RbY$_3$F$_{10}$(111) surface (space group Fm$\bar{3}$m, no. 225), outermost layer 3 F, subsurface 3 F and RbY$_3$ by r²SCAN → outer atoms move out from slab middle (F) 0.04 Å
ZnNi$_4$O$_5$(31$\bar{2}$) surface (space group C2/m, no. 12), outermost layer ZnNi$_4$O$_5$, subsurface ZnNi$_4$O$_5$ by r²SCAN+U → outer atoms move out from slab middle (O) -0.01 Å, outer atoms move out from slab middle (Ni) -0.04 Å, outer atoms move out from slab middle (Zn) -0.02 Å
Sr$_3$Al$_2$O$_6$(105) surface (space group I4/mmm, no. 139), outermost layer O, subsurface O by r²SCAN → outer atoms move out from slab middle (O) -0.37 Å
L12 LuAl3 (space group Pm-3m), (111) surface, ending in LuAl3 over LuAl3 by r²SCAN → outer atoms move out from slab middle (Lu) -0.01 Å, outer atoms move out from slab middle (Al) 0.13 Å